CuAl in C2/m, (001) surface, outer planes as cut: Cu/Cu/Al/AlCu at depths of 0.0/0.1/1.3/1.4 Å, axes: 12.1 × 4.1 × 6.9 Å; rev-vdW-DF2 (remark: not checked against measurements); work function 4.91 eV